HSE06 hybrid DFT gives an Al atom occupying a Sn lattice site in rhombohedral Ba<sub>6</sub>SnNb<sub>4</sub>O<sub>18</sub> in #166 a (2+/+) double donor level above the valence band of 0.33 eV, a (2+/+) double donor level below the conduction band of 4.44 eV, a (+/-) transition level above the valence band of 1.00 eV and a (+/-) transition level below the conduction band of 3.77 eV.
r²SCAN with HSE06 band edges predicts that a S self-interstitial in cubic Mg<sub>3</sub>HgS<sub>4</sub> in #215 (remark: further charges may be stable) has a (2+/0) transition level above the valence band of 0.78 eV and a (2+/0) transition level below the conduction band of 2.20 eV.